Simulation summary

DFT (r2SCAN) run on Hf1 Nb2 Ni4 Si8 Ta1 in I4mm, alternating spin-up and spin-down (110) planes (remark: doubtful: it includes the strain energy of another functional's geometry) finished: relative energy E_rel (FM-initialized state taken as zero) = 31.49 meV per Ni atom
DFT (LDA) run on Ag1 Ni1 in Pmma, alternating spin-up and spin-down (010) planes (remark: doubtful: it includes the strain energy of another functional's geometry) finished: relative energy E_rel (FM-initialized state taken as zero) = 5.22 meV per Ni atom
mBEEF run on Mg1 Ni1 Pt2 in P4/mmm, non-spin-polarized (remark: doubtful: it includes the strain energy of another functional's geometry) finished: relative energy E_rel (FM-initialized state taken as zero) = 119.6 meV per Ni atom
AM05 run on Au3 Ni4 in C2/m, alternating spin-up and spin-down (010) planes (remark: doubtful: it includes the strain energy of another functional's geometry) finished: relative energy E_rel (FM-initialized state taken as zero) = 9.56 meV per Ni atom